- Ti$_{10}$Ge$_{3}$As$_{3}$ (P$\bar{6}$2m): r2SCAN meta-GGA colour CIELAB (L*) 76, colour CIELAB (a*) -4, colour CIELAB (b*) 5, colour CIELAB (C*) 6
- Sr2Zn3AlSi4 (P-4m2): r2SCAN meta-GGA colour CIELAB (L*) 75, colour CIELAB (a*) 0.00, colour CIELAB (b*) -5, colour CIELAB (C*) 5
- Cu$_{3}$Te$_{2}$S$_{2}$ (C2/m): r2SCAN meta-GGA colour CIELAB (L*) 74, colour CIELAB (a*) -1, colour CIELAB (b*) 3, colour CIELAB (C*) 4
- Mg3TiNi2 (Fd-3m): r2SCAN meta-GGA colour CIELAB (L*) 82, colour CIELAB (a*) -3, colour CIELAB (b*) -3, colour CIELAB (C*) 5
- BaIrO3 (P63mc): r2SCAN meta-GGA colour CIELAB (L*) 41, colour CIELAB (a*) 3, colour CIELAB (b*) -10, colour CIELAB (C*) 10
- Pt$_{2}$Zn$_{2}$Ga (P$\bar{3}$m1): r2SCAN meta-GGA colour CIELAB (L*) 76, colour CIELAB (a*) 4, colour CIELAB (b*) -4, colour CIELAB (C*) 6
- PtAl8 (I4/mmm): r2SCAN meta-GGA colour CIELAB (L*) 90, colour CIELAB (a*) 3, colour CIELAB (b*) 0.00, colour CIELAB (C*) 3
- Zr4PtN2 (Cmcm): r2SCAN meta-GGA colour CIELAB (L*) 76, colour CIELAB (a*) 0.00, colour CIELAB (b*) 7, colour CIELAB (C*) 7
- Ba$_{3}$La$_{3}$YSe$_{8}$ (R$\bar{3}$m): r2SCAN+rVV10 colour CIELAB (L*) 41, colour CIELAB (a*) 1, colour CIELAB (b*) -12, colour CIELAB (C*) 12
- Er$_{3}$Pt$_{4}$ (R$\bar{3}$): r2SCAN meta-GGA colour CIELAB (L*) 79, colour CIELAB (a*) -2, colour CIELAB (b*) 5, colour CIELAB (C*) 6
- La4IrGa3 (Pmm2): r2SCAN meta-GGA colour CIELAB (L*) 78, colour CIELAB (a*) 1, colour CIELAB (b*) 2, colour CIELAB (C*) 2
- RhAl$_{4}$Ge (I4$_{1}$/amd): r2SCAN meta-GGA colour CIELAB (L*) 76, colour CIELAB (a*) 1, colour CIELAB (b*) -5, colour CIELAB (C*) 5
- HfTi$_{2}$NiRh$_{2}$Al$_{3}$ (Amm2): r2SCAN meta-GGA colour CIELAB (L*) 78, colour CIELAB (a*) 1, colour CIELAB (b*) 0.00, colour CIELAB (C*) 1
- Chevrel-phase YMo$_{6}$Se$_{8}$: r2SCAN meta-GGA colour CIELAB (L*) 72, colour CIELAB (a*) 0.00, colour CIELAB (b*) 1, colour CIELAB (C*) 1
- Ba2Pt6GeSb (R-3m): r2SCAN meta-GGA colour CIELAB (L*) 74, colour CIELAB (a*) 0.00, colour CIELAB (b*) -1, colour CIELAB (C*) 1
- ThAu$_{2}$Si$_{2}$ (I4/mmm): r2SCAN meta-GGA colour CIELAB (L*) 79, colour CIELAB (a*) -2, colour CIELAB (b*) 0.00, colour CIELAB (C*) 2
- LaAg$_{2}$In$_{2}$ (I4/mmm): r2SCAN meta-GGA colour CIELAB (L*) 76, colour CIELAB (a*) 6, colour CIELAB (b*) -1, colour CIELAB (C*) 6
- BaMgGa$_{3}$ (I$\bar{4}$m2): r2SCAN meta-GGA colour CIELAB (L*) 80, colour CIELAB (a*) 0.00, colour CIELAB (b*) -2, colour CIELAB (C*) 2
- CaCu$_{4}$As$_{2}$ (P4$_{2}$/mnm): r2SCAN meta-GGA colour CIELAB (L*) 77, colour CIELAB (a*) -2, colour CIELAB (b*) 6, colour CIELAB (C*) 6
- SrGaSn (P3m1): r2SCAN meta-GGA colour CIELAB (L*) 73, colour CIELAB (a*) 7, colour CIELAB (b*) 5, colour CIELAB (C*) 8
- LaGaSi (P63/mmc): r2SCAN meta-GGA colour CIELAB (L*) 76, colour CIELAB (a*) 3, colour CIELAB (b*) 10, colour CIELAB (C*) 10
- CaMnIn5 (P4/mmm): r2SCAN meta-GGA colour CIELAB (L*) 87, colour CIELAB (a*) -1, colour CIELAB (b*) 0.00, colour CIELAB (C*) 1
- B4TiY (P6/mmm, No. 191): r2SCAN meta-GGA colour CIELAB (L*) 73, colour CIELAB (a*) -3, colour CIELAB (b*) 0.00, colour CIELAB (C*) 3
- TiSn (Pnma): r2SCAN meta-GGA colour CIELAB (L*) 71, colour CIELAB (a*) 3, colour CIELAB (b*) 2, colour CIELAB (C*) 4
- ZrMoAl (Imma): r2SCAN meta-GGA colour CIELAB (L*) 81, colour CIELAB (a*) 1, colour CIELAB (b*) 2, colour CIELAB (C*) 2
- TaFe2Pd (P4/mmm): r2SCAN meta-GGA colour CIELAB (L*) 82, colour CIELAB (a*) -2, colour CIELAB (b*) -1, colour CIELAB (C*) 2
- Ti$_{4}$Mn$_{3}$Pt (Pmmm): r2SCAN meta-GGA colour CIELAB (L*) 78, colour CIELAB (a*) 2, colour CIELAB (b*) 0.00, colour CIELAB (C*) 2
- Sc$_{2}$RuGa (P4/mmm): r2SCAN meta-GGA colour CIELAB (L*) 77, colour CIELAB (a*) 2, colour CIELAB (b*) 3, colour CIELAB (C*) 3
- In$_{7}$Ga$_{4}$ (P$\bar{6}$m2): r2SCAN meta-GGA colour CIELAB (L*) 94, colour CIELAB (a*) 0.00, colour CIELAB (b*) 1, colour CIELAB (C*) 1
- DyRhIn$_{5}$ (P4/mmm): r2SCAN meta-GGA colour CIELAB (L*) 81, colour CIELAB (a*) 0.00, colour CIELAB (b*) -2, colour CIELAB (C*) 2
- NiPtZnAl (F-43m): r2SCAN meta-GGA colour CIELAB (L*) 73, colour CIELAB (a*) 9, colour CIELAB (b*) -3, colour CIELAB (C*) 10
- LiIrPt$_{2}$ (Cmmm): r2SCAN meta-GGA colour CIELAB (L*) 89, colour CIELAB (a*) -1, colour CIELAB (b*) 4, colour CIELAB (C*) 5